1. α-cristobalite SiO2(101) surface with a single-silanol density of 4.9 nm⁻², reaction O-WF5* + BEt3 → O-WEtF4* + BEt2F (ligand swap with a co-reactant; following O-H* + WF6 → O-WF5* + HF; the grafted W is bonded to one O of the surface), 1.63 nm² cell: r2SCAN+rVV10 length of the new W-C bond in the product 2.13 Å